| Compound | Symmetry | Case | Functional | Remark | E_form [eV] |
|---|---|---|---|---|---|
| L11 PdAg | - | V_Pd (q = 0), 32-atom cell, Pd-rich growth conditions | PBEsol | - | 1.6 |
| Mg2Pb5Se7 | P-1 | Mg_i (q = 0), 28-atom cell, chemical potentials of the pure elements | PBEsol | - | 1.0 |
| Sc2Rh6B | Fm-3m | neutral B interstitial, 36-atom cell, from the pure elements | HSE06 | doubtful: it includes the strain energy of another functional's geometry | 0.1 |
| Sc6Au5Ga | C2/m | neutral N interstitial, 36-atom cell, from the pure elements | PBEsol | - | -1.6 |
| Sn3GeSSe7 | P3m1 | V_Se (q = 0) (site 3 of 7), 48-atom cell, chemical potentials of the pure elements | r2SCAN+D3(BJ) | doubtful | 0.8 |
| Hf5IrNi2 | Fmmm | V_Hf (q = 0) (15-fold site), 32-atom cell, chemical potentials of the pure elements | PET-OMat-S (machine-learned potential) | - | 2.4 |
| RbAuC2 | P4/mmm | Cu_i (q = 0), 32-atom cell, chemical potentials of the pure elements | PET-OMat-S (machine-learned potential) | - | 0.8 |
| Sn2GeSi | I-42d | Si_Ge (q = 0), 32-atom cell, chemical potentials of the pure elements | HSE06 | doubtful: it includes the strain energy of another functional's geometry | 0.2 |
| Y3Zn4Al7 | P-1 | V_Zn (q = 0) (9-fold site), 28-atom cell, chemical potentials of the pure elements | r2SCAN | - | 1.2 |
| In7As5Sb2 | Cm | V_In (q = 0) (site 4 of 7), 42-atom cell, chemical potentials of the pure elements | PBEsol | doubtful | 1.7 |
| Mg3CdZn3O7 | Cm | V_Zn (q = 0) (site 2 of 3), 28-atom cell, chemical potentials of the pure elements | PBEsol | - | 5.8 |
| BaPbHgO2Br2 | Cm | neutral Br-on-Pb antisite, 28-atom cell, from the pure elements | MACE-MPA-0 (machine-learned potential) | - | 3.1 |
| Mg15Si | P-6m2 | neutral Mg vacancy (site 5 of 5), 48-atom cell, Si-rich | PET-OMAD-S (machine-learned potential) | - | 0.7 |
| Ca2GaAl | Cmcm | H_i (q = 0), 32-atom cell, chemical potentials of the pure elements | HSE06 | doubtful: it includes the strain energy of another functional's geometry | -0.4 |
| Zr4ZnGa | I422 | Zr_i (q = 0), 24-atom cell, chemical potentials of the pure elements | LDA | doubtful: it includes the strain energy of another functional's geometry | 2.6 |
| MgScAlO4 | Imma | F_i (q = 0), 28-atom cell, chemical potentials of the pure elements | LDA | doubtful: it includes the strain energy of another functional's geometry | 0.6 |
| Hf2TiTe6 | P-3m1 | V_Te (q = 0) (site 2 of 3), 36-atom cell, chemical potentials of the pure elements | optPBE-vdW | doubtful: it includes the strain energy of another functional's geometry | 2.4 |
| TiTaGe | P31m | V_Ge (q = 0) (9-fold site), 27-atom cell, chemical potentials of the pure elements | r2SCAN+SOC | doubtful: it includes the strain energy of another functional's geometry | 3.0 |
| Sc2ZrGaN | P4/mmm | Zr_i (q = 0), 30-atom cell, chemical potentials of the pure elements | r2SCAN | - | 4.3 |
| Sc3NiCu2 | Cmmm | Sc_Ni (q = 0), 24-atom cell, chemical potentials of the pure elements | r2SCAN+rVV10 | - | 2.2 |
| Nb3Ni5Sb5 | C2 | neutral Nb interstitial, 26-atom cell, from the pure elements | r2SCAN | - | 1.1 |
| Y2Ru3PtSi4 | P-4m2 | V_Si (q = 0) (next to 2 Pt, 2 Ru and 1 Si), 30-atom cell, chemical potentials of the pure elements | r2SCAN | - | 3.3 |
| Ta5GaB2 | Fmmm | neutral Ga vacancy, 32-atom cell, from the pure elements | BEEF-vdW | - | 3.8 |
| Mn6CoPt | P4/mmm | V_Mn (q = 0) (next to 2 Co, 8 Mn and 2 Pt), 32-atom cell, chemical potentials of the pure elements | BEEF-vdW | doubtful: it includes the strain energy of another functional's geometry | -1.8 |